DFT results

Ge2 S1 Se3 Y6 (C2/m) | DFT-r2SCAN | calculated band gap E_g: 0.00 eV
InTeCl (P21/c) | DFT-HSE06 | calculated band gap E_g: 2.53 eV
Ce3WN6 (Cmc21) | DFT-r2SCAN | calculated band gap E_g: 1.45 eV
C3H2F3N3S (P21/c) | DFT-HSE06 | calculated band gap E_g: 4.25 eV
LaCm4N5 (I4) | DFT-HSE06 | calculated band gap E_g: 0.00 eV
Ca2 Co1 Ge4 Pt3 (P-4m2) | DFT-r2SCAN | calculated band gap E_g: 0.00 eV
Cr2RhIr (Cmmm) | DFT-r2SCAN | calculated band gap E_g: 0.00 eV
Ca1 Co3 O12 Rh4 (Im-3) | DFT-HSE06 | calculated band gap E_g: 0.00 eV